First-principles data

Crystal, Space group, Functional, Remark, Result
HfK2S6Sc2, "C2/m, monoclinic", DFT-r2SCAN, -, EFG tensor eigenvalue Vzz for K -2.34 ×10²¹ V/m²; asymmetry parameter η of the K EFG tensor 0.04; magnitude of e²qQ/h at the K site 3.42 MHz; highest nuclear quadrupole resonance frequency of potassium 1.71 MHz; EFG tensor eigenvalue Vzz for Sc 0.29 ×10²¹ V/m²; asymmetry parameter η of the Sc EFG tensor 0.45
La2CuTiS5, Cmc21, DFT-r2SCAN, -, E_form -1.9 eV per atom
Se2Sr, "Pnma, orthorhombic", r2SCAN+SOC, -, band gap Eg including spin-orbit coupling (r2SCAN) 0.67 eV
Ba2Y2O5, P4/mmm, DFT-r2SCAN, -, EFG tensor eigenvalue Vzz for Y 17.3 ×10²¹ V/m²; asymmetry parameter η of the Y EFG tensor 0.00
Ba3O9Os2Sr, "P-3m1, trigonal", DFT-r2SCAN, -, m*_DOS (electrons) 3.7 m_0; effective density of states for electrons at room temperature 1.8e+20 per cm³; energy difference from the first conduction band to the next with the same spin 0.21 eV; effective hole mass 2.6 m_0; mh* (DOS) 6.3 m_0; effective DOS Nv (T = 300 K) 4e+20 per cm³
NbPdS2, "P6_3/mmc, hexagonal", DFT-r2SCAN, -, optical absorption per unit volume of a small spherical particle in water between 400 and 700 nm 13 μm²/μm³; optical absorption per unit volume of a small spherical particle in water between 700 and 1350 nm 7.7 μm²/μm³
CoMoNb, "Fddd, orthorhombic", DFT-r2SCAN, -, "free-carrier plasma frequency 2.73 eV; RMS Fermi velocity 1.92 ×10⁵ m/s; ρ0λ product 14.0 ×10⁻¹⁶ Ω m²; minimum plasma frequency 2.14 eV; ωp,max 3.18 eV; ρ × λ (best axis) 10.9 ×10⁻¹⁶ Ω m²"
BiBr8Co2Cs, "R-3, rhombohedral", r2SCAN+U+rVV10, -, energy separation to the next valence band of the same spin 0.00 eV
Ge2Pd3Pt, "Ibam, orthorhombic", DFT-r2SCAN, -, reflectance at a wavelength of 450 nm 48 %; reflectance at a wavelength of 550 nm 52 %; reflectance at a wavelength of 633 nm 62 %; reflectance at a wavelength of 650 nm 62 %
Br6Fr2KSb, "Fm-3m, cubic", r2SCAN+rVV10, -, effective mass of electrons 0.58 m_0
Bi2O3, "Pm, monoclinic", DFT-r2SCAN, -, VB1–VB2 splitting 0.75 eV
Ni2MnV3(PO4)6, P1, r2SCAN+U, -, Mn atomic magnetic moment μ(Mn) 3.30 μB
Y4AgGa12, Im-3m, DFT-r2SCAN, -, Ga 4p orbital occupancy per atom 2.1; Ga 4p-band center vs. EF (occupied states) -3.56 eV
Al7Zn3, "C2/m, monoclinic", DFT-r2SCAN, -, average net Bader charge per Zn atom -0.56 e; average net Bader charge per Al atom 0.24 e
Ru2Si2Y, "I4/mmm, tetragonal", DFT-r2SCAN, "metallic, and in good metals electrons carry most of the heat", Wiedemann–Franz estimate of κe at room temperature 48 W m-1 K-1; B/G 1.82; longitudinal acoustic velocity 6.31 km/s; shear-wave speed cs 3.55 km/s; average sound speed v_avg 3.95 km/s; θ_Debye 462 K; lower limit of lattice thermal conductivity 1.1 W m-1 K-1
CaGa2Sb2, "R-3m, rhombohedral", r2SCAN+rVV10, -, mean atoms-in-molecules (AIM) basin volume for Ca 15.3 Å^3; mean atoms-in-molecules (AIM) basin volume for Ga 21.0 Å^3; mean atoms-in-molecules (AIM) basin volume for Sb 40.1 Å^3
La2FeRuAs2O2, P-4m2, DFT-r2SCAN, -, average net Bader charge per La atom 2.00 e; average net Bader charge per Fe atom 0.51 e; average net Bader charge per Ru atom -0.27 e; average net Bader charge per As atom -0.77 e; average net Bader charge per O atom -1.35 e
C15H20N4, C2/m, r2SCAN+SOC, -, hole-band spin splitting 0.00 meV; valence-band linear Rashba/Dresselhaus spin-splitting coefficient 0.00 eV Å; CB spin splitting 0.00 meV; spin-splitting coefficient α for conduction electrons 0.00 eV Å
FrRbAs3, Fmmm, r2SCAN+rVV10, -, EFG tensor eigenvalue Vzz for Fr 14.8 ×10²¹ V/m²; asymmetry parameter η of the Fr EFG tensor 0.47; EFG tensor eigenvalue Vzz for Rb 3.18 ×10²¹ V/m²; asymmetry parameter η of the Rb EFG tensor 0.02; magnitude of e²qQ/h at the Rb site 10.3 MHz; highest nuclear quadrupole resonance frequency of rubidium 5.14 MHz
La3Y2Rh2, C2/m, DFT-r2SCAN, -, La 5d PDOS at EF (states/eV/La atom) 0.92; La 4f PDOS at EF (states/eV/La atom) 0.10; Y 4d PDOS at EF (states/eV/Y atom) 0.93; Rh 4d PDOS at EF (states/eV/Rh atom) 0.19
Ga2MgZr2, "P4/mbm, tetragonal", DFT-r2SCAN, -, G 69.5 GPa; Young's modulus of elasticity 171 GPa; Poisson's ratio (μ) 0.23; density 5.96 g/cm^3; bulk modulus B 105 GPa; AU 1.7
CaClFeO2, "C2/m, monoclinic", r2SCAN+U, -, EFG tensor eigenvalue Vzz for Ca 2.64 ×10²¹ V/m²; asymmetry parameter η of the Ca EFG tensor 0.34; magnitude of e²qQ/h at the Ca site 2.61 MHz; highest nuclear quadrupole resonance frequency of calcium 0.553 MHz; EFG tensor eigenvalue Vzz for Fe 4.94 ×10²¹ V/m²; asymmetry parameter η of the Fe EFG tensor 0.81
Se3Ta2, "C2/m, monoclinic", r2SCAN+rVV10, -, optical absorption per unit volume of a small spherical particle in water between 400 and 700 nm 12 μm²/μm³; optical absorption per unit volume of a small spherical particle in water between 700 and 1350 nm 5.1 μm²/μm³
B12CaSr, "Fm-3m, cubic", DFT-r2SCAN, -, mean atoms-in-molecules (AIM) basin volume for Sr 16.5 Å^3; mean atoms-in-molecules (AIM) basin volume for Ca 13.3 Å^3; mean atoms-in-molecules (AIM) basin volume for B 9.5 Å^3